Q: What does ωB97M-V//ωB97X-D3(BJ) give for the gas-phase dissociative electron attachment e⁻ + SiH2(iPr) → SiH2⁻ + iPr (remark: not checked against measurements)?
A: The 0 K thermochemical threshold energy is 1.33 eV.

Task: estimate the r2SCAN+rVV10 result for the band of the bend of OH bonded to two Hf (mixed with the Hf-O stretch of OH bonded to two Hf; the 5th highest in wavenumber of 5 such; one mode per cell) at the reacting site after the step O-HfCl3* + H2O → O-HfCl2(OH)* + HCl (earlier: HfCl4 binds at O-H and loses Cl as HCl) on hydroxylated monoclinic HfO2(-111) with terminal and bridging OH densities of 2.3 and 2.3 nm⁻² respectively (lateral cell size 1.3 nm²) (remark: such values missed their lab check in r2SCAN+rVV10; the product may have lower forms).
Answer: ν̃_harm 487 1/cm and harmonic vibrational frequency upon H-to-D isotopic substitution 385 1/cm

Q: What does PBEsol give for gold (Au)?
A: The lattice parameter along the a axis is 4.083 Å.
As measured, Au (Fm-3m) has a = 4.07 Å (fcc, 298 K).

Q: What does PBEsol (partly with r2SCAN force constants) + T-matrix and Boltzmann transport give for a vacancy on O's site in ZnInGaO4 [R3m] (ordered model, (1 Ga + 3 Zn)-coordinated O site, neutral, 1e20 defects/cm³) (remark: the same calculation in r2SCAN missed its lab check; the real, disordered material conducts heat much less well; a lower structure may have been missed; this charge state may not be the stable one)?
A: The κL (⊥ c, 300 K) is 18.4 W/m·K and the lattice contribution to the thermal conductivity in the c direction at 300 K is 14.2 W/m·K.

Q: What does LDA give for 1L-GeSe in the SnS-type phase (relaxed from a polar start) (remark: not checked against measurements)?
A: The lattice constant along the armchair direction is 4.026 Å, the zigzag-direction cell parameter is 3.913 Å, the height difference h between the uppermost and lowermost atomic planes is 2.63 Å, the polar displacement of the metal atoms along the armchair direction is 0.233 Å, the in-plane 2D polarization is 284 pC/m and the metal-ion effective charge averaged over its polar off-centering is 6.0 e.

Task: estimate the ωB97M-V/SMD//B3LYP-D4 result for the aqueous cleavage of the Si-O bond of Si(OH)3-OH by HF2⁻ with NH4⁺ (3 further explicit waters, etchant at 1 mol/L, its parts already together, associative path) (remark: this method missed its lab check).
Answer: contribution of the gas-phase electronic energy to Δ‡G at T = 25 °C -31.4 kJ/mol, continuum solvation contribution to ΔG‡ at 25 °C 16.1 kJ/mol, ZPE correction to the activation free energy at 25 °C 9.5 kJ/mol, thermal enthalpy term in the activation free energy at 25 °C -3.4 kJ/mol and entropy term (-TΔS) of the free energy barrier at 25 °C 57.6 kJ/mol

Task: estimate the PW6B95-D3(BJ)//ωB97X-D3(BJ) (ωB97X-V for some structures) result for an intermediate of the gas-phase oxidative addition Ru(PhEt) + H2 → RuH2(PhEt) (triplet, with both the old and the new bonds; PhEt: ethylbenzene) (remark: not checked against measurements).
Answer: H − H(separated reactants) at 298 K -71.7 kJ/mol

Task: estimate the r2SCAN+rVV10 result for Gd-substituted polar orthorhombic ZrO2 with Gd on 6.25% of cation sites and 1.56% of the O sites vacant to compensate it (σ = 0, one Zr30Gd2O63 SQS supercell, coherent polarization reversal with polar/spacer layer exchange) (remark: not checked against measurements).
Answer: switching barrier Eb 20.2 meV per formula unit, energy of the polarization-reversed state with respect to the starting state, for a fixed dopant arrangement 5.8 meV per formula unit and ½ΔP on switching, c-axis component 47.7 μC cm⁻²

Q: What does RPBE give for F at the Σ9 (221)[1-10] symmetric tilt grain boundary in fcc Ir (one solute atom per 0.89 nm²) (remark: the same calculation in r2SCAN missed its lab check)?
A: The solute segregation energy to the lowest-energy site from a substitutional site in bulk Ir (negative if bound) is -1.66 eV.

Task: estimate the r2SCAN+rVV10 result for polar orthorhombic (Pca21) ZrO2 with Ba on 3.12% of the cation sites and compensating vacancies on 1.56% of the O sites ((001) film at -1% biaxial strain, one quasi-random Zr31BaO63 cell, single domain, axis 1 the long one and 3 along the polarization as counted from fluorite) (remark: not checked against measurements).
Answer: stiffness coefficient C11 392 GPa, stiffness coefficient C22 352 GPa, stiffness coefficient C33 363 GPa, stiffness coefficient C23 123 GPa, stiffness coefficient C13 118 GPa and stiffness coefficient C12 159 GPa

Task: estimate the r2SCAN-D4/SMD//B3LYP-D4 result for the aqueous cleavage of the Si-O bond of Si(OH)3-OSi(OH)3 (a cluster model of SiO2) by water (helped by NH4⁺) (3 further explicit waters, etchant at 1 mol/L, associative path) (remark: this method missed its lab check).
Answer: free energy of activation ΔG_act (25 °C, max. rise from reactants or any prior minimum) 72.1 kJ/mol and log₁₀(k_TST/s⁻¹) per bond (25 °C, [etchant] = 1 M) 0.2

Q: What does PBEsol on r2SCAN geometries give for an extra Ca atom in OSG (SiCOH) with a CH3:Si ratio of 1:3 (q = +1, EF = Eg/2 above the VBM, average of the lowest-energy sites of all cells) (remark: not checked against measurements; the glass is a bond-switching model)?
A: The solution energy relative to bulk Ca is -0.24 eV and the solution energy relative to an isolated Ca atom is -2.35 eV.

Task: estimate the r2SCAN on r2SCAN+rVV10 geometries result for a surface Al atom (bonded to 3 N, and to F of the adsorbate; 1.9 Å below the adsorbate-free surface's top heavy atom) beside reacted HF (split into F (on Al) and H (on N)) on AlN(0001), with NH2 on three in four of the top Al atoms and NH3 on the rest (coverage 1.00 per nm²) (remark: the slab has an unscreened polarization field; other products may be lower).
Answer: ground-state q_Bader(Al) 2.43 e and QTAIM charge of Al in the presence of the core hole, including the hole's charge 2.78 e

Task: estimate the HSE06 result for H_O in the Ti3AlC(001)/m-HfO2(001)/Ti3AlC(001) stack (site in the monoclinic-phase HfO2 film with 3 Hf bonds, 8.7 Å from the electrode's outermost plane at interface 1, 7.5×10¹³ cm⁻²) (remark: one site in one model; run without spin; not checked against measurements).
Answer: defect formation energy for electrons exchanged with the electrode Fermi level, with respect to H2 and O2 molecules 5.83 eV

Q: What does HSE06 give for Cl on C's site next to interstitial H in 4H-SiC [P63mc] (4H polytype, charge -1, spin 1/2, on the hexagonal site of C, about C1 symmetry, nucleus: Si with 3 C at 1.83 to 1.84 Å, 1 Cl at 2.47 Å and 2 Si at 2.64 Å, with the most spin)?
A: The Voronoi atomic spin population ρ is 0.310 electrons, the net s-electron spin within the atom's projector augmented-wave sphere is 0.013 electrons, the spin-up minus spin-down p occupation in the atom's PAW sphere is 0.126 electrons and the d-orbital spin population in the atom's PAW sphere is 0.016 electrons.

Task: estimate the RPBE//rev-vdW-DF2 result for the reaction Ru(acac)2(CO)2* → Ru(CH3C(O)CHC(CH2)O)(acac)(CO)2* + H* on Ru(0001) precovered with 1.9 acac per nm² (1.59 nm² cell, acac: acetylacetonate) (remark: the reactant is unbound in this method, so this means little).
Answer: barrier height from the adsorbed reactant to the transition state 0.29 eV

Q: What does RPBE give for an As3≡Ga• dangling bond near the HfO2/GaAs(110) interface (1.0 Å into the GaAs from interface 2, the lower (110) face of GaAs against HfO2, total charge 0, reaction: Ga• + HF → Ga-F + H) (remark: one path at one site in one model; the released atom ends up bonded, not free; not checked against measurements)?
A: The reaction energy ΔEr (EFS − EIS) is -0.57 eV.

Q: What does LAK on r2SCAN geometries give for a Ga atom (bonded to 4 O; 3.58 Å from the defect) at interstitial H (charge -1; as a hydroxyl; nearest metals Zn at 2.3 Å, Zn at 2.3 Å, Zn at 2.5 Å, In at 2.7 Å and In at 3.1 Å) in In-Ga-Zn oxide (amorphous, 4:2:3 metal atomic ratio) (remark: such values missed their lab check; a learned potential made the glass; it may ionize in a larger cell; metals trap two of the electrons, and in HSE06 such forms are almost never as stable as charge +1; the sign means little, as η is near 1)?
A: The nuclear quadrupole coupling constant C_Q of ⁷¹Ga is 15.3 MHz.

Q: What does rev-vdW-DF2 give for CH-covered Co/Si-terminated CoSi2(110) (simulation cell of 1.21 nm² in the surface plane) (remark: not checked against measurements; the surface itself rearranges)?
A: The mean reaction energy per adsorbate for forming the adlayer from CH4(g) and H2(g), at 9.9 nm⁻² is 1.35 eV and the mean reaction energy per adsorbate for forming the adlayer from CH4(g) and H2(g), at 12.4 nm⁻² is 1.70 eV.

Q: What does CCSD(T)//ωB97X-D3(BJ) give for the gas-phase dissociative ionization e⁻ + SiH3(CH2Ph) → SiH2(CH2Ph) + H⁺ + 2 e⁻ (remark: not checked against measurements)?
A: The 0 K thermochemical threshold energy is 17.52 eV.

Task: estimate the PBEsol result for Ag on Ru's site in RuAl [Pm-3m] (remark: not checked against measurements).
Answer: formation energy relative to the most stable Ag site in the extreme Ru-rich limit, where a native defect has zero formation energy 0.00 eV, formation energy relative to the most stable Ag site in the extreme Al-rich limit, where a native defect has zero formation energy 0.00 eV and formation energy relative to the most stable Ag site, at the midpoint of the chemical potential range 0.00 eV

Q: What does r2SCAN+rVV10//rev-vdW-DF2 give for a (10-11) slab of vanadium disilicide (VSi2) [P6_222] (outer planes as cut: V/VSi/Si/Si2 at depths of 0.0/0.6/1.1/1.7 Å) (remark: not checked against measurements)?
A: The WF is 3.88 eV.
Experiment gives VSi2 (P6222) a work function of 3.2 eV (298 K).

Task: estimate the RPBE at r2SCAN's lattice result for B on Si's site next to N on Si's site in diamond cubic Si [Fd-3m] (charge -1, C3v symmetry, local vibrational mode: the highest of 2, 2-fold degenerate).
Answer: ω_harm (64-site cell, 1 k-point) 719 1/cm

Q: What does scalar-relativistic PBE0 give for a free pair of neutral neon and antimony atoms (lowest electronic state found, head-on collision, vs. center-of-mass energy) (remark: not checked against measurements)?
A: The closest-approach distance at 1000 eV is 0.4999 Å and the closest-approach distance at 3000 eV is 0.3308 Å.